formula & symmetry & case & method & remark & result \\
\hline
WRu$_{3}$Al$_{2}$ & No. 123 & +1% (100) biaxial strain & HISS & without LO-TO splitting & highest phonon wavenumber at q = 0 (without LO–TO splitting) 391 cm⁻¹ \\
Ba$_{3}$CaO$_{4}$ & No. 221 & - & DFT-LDA & doubtful: it includes the strain energy of another functional's geometry & ΔH$_{mix}$ relative to BaO (Fm$\bar{3}$m) and CaO (Fm$\bar{3}$m) 137.4 meV atom⁻¹ \\
PtAl7 & C2/m & - & DFT (PBEsol) & - & volume per atom 15.4 Å^3/atom \\
RbAuSe$_{2}$O$_{8}$ & No. 2 & - & DFT (PBEsol) & - & Debye temperature from elastic wave velocities 140.2 K \\